Within r2SCAN+rVV10, a Ti atom (in Cl3Ti; bonded to 3 Cl, and to 2 O of the surface) of the adsorbed product of the step O-H* + TiCl4 → O-TiCl3* + HCl on hydroxylated bixbyite Y₂O₃(111) surface with 3.1 bridging OH groups per nm² (0.52 nm⁻² coverage) (remark: the product may have lower forms) is found to have a shortest bond length Ti-Cl of 2.29 Å, a longest bond length Ti-Cl of 2.58 Å, a shortest bond length Ti-O (to the surface) of 1.67 Å, a longest bond length Ti-O (to the surface) of 1.86 Å and a height above the adsorbate-free surface's top heavy atom of 0.8 Å.